{"formula": "K2TeI2Br2", "sg": "Amm2", "xc": "PBEsol", "mean electron effective mass [m_e]": 0.43}
{"formula": "C10H24P2O4", "sg": "C2/m", "case": "-1% uniaxial strain along [001]", "xc": "HSE06+D3(BJ)", "mean electron effective mass [m_e]": 1.93}
{"formula": "6H-silicon carbide", "sg": "P6_3mc", "case": "[1-100], [11-20] shear strain component = +1.5%", "xc": "PBEsol", "mean electron effective mass [m_e]": 0.47, "measured": "unstrained SiC (6H, P63mc): electron mass 0.61 m_e"}
{"formula": "InCuPbS3", "sg": "Cmcm", "xc": "PBEsol", "mean electron effective mass [m_e]": 0.29}
{"formula": "K2Ca2SbBi", "sg": "P4mm", "xc": "LDA", "remark": "doubtful", "mean electron effective mass [m_e]": 0.20}
{"formula": "chromium selenide bromide (CrSeBr)", "sg": "C2/m", "xc": "r²SCAN+rVV10", "mean electron effective mass [m_e]": 0.65}
{"formula": "LaCuOTe", "sg": "P4/nmm", "xc": "r²SCAN+D4", "mean electron effective mass [m_e]": 0.43}
{"formula": "thiourea (CH4N2S)", "sg": "Pnma", "case": "+1.2% [001] uniaxial strain", "xc": "r²SCAN+D3(BJ)", "mean electron effective mass [m_e]": 1.43}
{"formula": "beta′-MoO3", "sg": "P21/c", "case": "at 1.5 GPa", "xc": "PBEsol", "mean electron effective mass [m_e]": 0.53}
{"formula": "C2N2Te2", "sg": "P2_12_12_1", "case": "at 2 gigapascals", "xc": "rev-vdW-DF2", "mean electron effective mass [m_e]": 1.36}
{"formula": "InB4PSb4", "sg": "I-4", "xc": "PBEsol+D3", "remark": "doubtful", "mean electron effective mass [m_e]": 0.35}
{"formula": "carbon diselenide (CSe2)", "sg": "Pbcn", "xc": "r²SCAN+rVV10", "remark": "doubtful", "mean electron effective mass [m_e]": 1.32}
{"formula": "zinc pyrophosphate (Zn2P2O7)", "sg": "P2_1/c", "xc": "r2SCAN", "mean electron effective mass [m_e]": 0.43}
{"formula": "As2SSe2", "sg": "C2/m", "case": "at 1 GPa", "xc": "MN12-SX", "mean electron effective mass [m_e]": 0.19}
{"formula": "Sr3Hf2S7", "sg": "I4/mmm", "case": "on the lattice of Ba3Hf2S7", "xc": "HSE06", "mean electron effective mass [m_e]": 0.27}
{"formula": "Li2CdSnS4", "sg": "I-42m", "xc": "HSE06", "mean electron effective mass [m_e]": 0.26}
{"formula": "Pb4Zr3O10", "sg": "I4/mmm", "xc": "r2SCAN", "mean electron effective mass [m_e]": 0.42}
{"formula": "Ga2AlB2As5", "sg": "Cm", "case": "+1% biaxial strain in the (010) plane", "xc": "AK13", "mean electron effective mass [m_e]": 0.28}
{"formula": "C28H24N2O4S4", "sg": "P-1", "case": "at 1.5 gigapascals", "xc": "PBEsol+D3(BJ)", "mean electron effective mass [m_e]": 1.85}
{"formula": "CsAuTe", "sg": "Cmcm", "xc": "r2SCAN", "mean electron effective mass [m_e]": 0.46}
{"formula": "La2YAlO6", "sg": "R-3", "xc": "r2SCAN", "remark": "doubtful", "mean electron effective mass [m_e]": 2.82}
{"formula": "Ba2YNbO6", "sg": "Fm-3m", "xc": "WC", "remark": "doubtful", "mean electron effective mass [m_e]": 0.65}
{"formula": "RbKCuP", "sg": "P21/m", "xc": "LDA", "mean electron effective mass [m_e]": 0.40}
{"formula": "bromine (Br)", "sg": "Pbcm", "xc": "r²SCAN+D3(BJ)", "remark": "doubtful", "mean electron effective mass [m_e]": 2.25}
{"formula": "SrGeF", "sg": "R-3m", "case": "[1-100], [11-20] shear strain component = +4.5%", "xc": "MGGAC", "mean electron effective mass [m_e]": 0.33}
{"formula": "C6H4N2O4", "sg": "P2_1/c", "case": "at 4.5 gigapascals", "xc": "SCAN+rVV10", "mean electron effective mass [m_e]": 2.12}
{"formula": "C4H6I2N2Zn", "sg": "Cmcm", "xc": "MS1", "mean electron effective mass [m_e]": 1.25}
{"formula": "ZrTiPd2Si2", "sg": "R3m", "case": "+1.6% biaxial strain in the (11-20) plane", "xc": "r²SCAN+rVV10", "remark": "doubtful", "mean electron effective mass [m_e]": 1.03}
{"formula": "MgCd6S7", "sg": "R3m", "case": "+1.5% biaxial strain in the (0001) plane", "xc": "r2SCAN", "mean electron effective mass [m_e]": 0.17}
{"formula": "In6WO12", "sg": "R-3", "case": "+1.2% uniaxial strain along [0001]", "xc": "PBEsol", "mean electron effective mass [m_e]": 0.24}
{"formula": "C9H11ClN2O", "sg": "P-1", "case": "at 0.5 gigapascals", "xc": "rVV10", "remark": "doubtful", "mean electron effective mass [m_e]": 4.97}
{"formula": "ordered ZnS0.25Se0.75", "sg": "Amm2", "xc": "AM05", "mean electron effective mass [m_e]": 0.12}